Calculated properties

## B1 C1 Ti2, (100)-oriented film, with a thickness of about 9 Å, orientation given in the ordered crystal's own axes
DFT (r2SCAN) results
work function φ: 3.09 eV